crystal & symmetry & case & theory & remark & result \\
\hline
AgRhF4 & P2_1/c & neutral silver-on-rhodium antisite defect, 24-atom cell & r²SCAN & - & calculated widest gap near the Fermi level 0.739 eV; calculated gap between filled and empty levels 0.000 eV \\
Rh4Pt5 & I4/mmm & - & r²SCAN & - & density of states within about 0.4 eV of the Fermi level 1.564 states/eV per atom; shear modulus (Hill average) 106.1 GPa; Young's modulus (Hill average) 282.2 GPa; elastic constant C11 425.8 GPa; elastic constant C12 184.6 GPa; elastic constant C13 220.3 GPa \\
Ti3Co2Ni2Zn & Cm & - & r²SCAN & doubtful & volume 12.9 Å³/atom \\
TiV2C2 & - & (11-20) film, about 7 Å thick (on the ordered crystal's own axes), with Zr for the outermost Ti & PBEsol & - & density of states within about 0.2 eV of the Fermi level 0.678 states/eV per atom; spin polarisation near the Fermi level 17.71 %; largest spin moment on one atom 0.371 μB \\
YAsO(100) & Imm2 & 7.8 Å film & LDA & - & density of states within about 0.2 eV of the Fermi level 0.129 states/eV per atom \\
Hf3Zr3Zn2O2 & Cm & - & vdW-DF3-opt2 & - & calculated band gap 0.00 eV \\
Sc3NiGa2Al3 & P31m & - & r2SCAN+SOC & - & density of states within about 0.4 eV of the Fermi level 0.295 states/eV per atom \\
In10Sn4Bi & I4/m & - & PBEsol & doubtful & density of states within about 0.4 eV of the Fermi level 0.461 states/eV per atom \\
Hf2TiTe6 & P-3m1 & iodine dopant on a tellurium site (site 1 of 3), 1 in 24 & r2SCAN+D3(BJ) & doubtful & lattice constant c 20.14 Å \\
Sr3Fe2GaO9 & P-3m1 & V substituting for Fe, 1 in 6 & PBEsol & - & substitution energy -4.64 eV \\
WMoCrC3 & P3m1 & neutral missing molybdenum atom, 24-atom cell & r²SCAN & doubtful: the average over energy may be far from the value at the Fermi level itself, and can even change the other way & density of states within about 0.4 eV of the Fermi level 0.298 states/eV per atom \\
Y3ScO6 & R-3 & sulfur dopant on an oxygen site (site 2 of 2), 1 in 24 & r2SCAN+rVV10 & - & substitution energy 3.17 eV \\
Ni2CuAg5Al2 & Pm & - & WC & - & formation energy 0.12 eV/atom \\
LiUN2(001) & I4_1/amd & 8.3 Å film & PBEsol+SOC & doubtful & magnetic moment 0.15 μB/atom \\
Hf3Ir2CuAl3 & P-62m & - & PET-OMat-S (machine-learned potential) & - & bulk modulus 150 GPa \\
MgTaIr2 & P4/mmm & - & PET-OMAD-S (machine-learned potential) & - & lowest optical phonon at the zone centre (negative if imaginary) 94.30 cm⁻¹ \\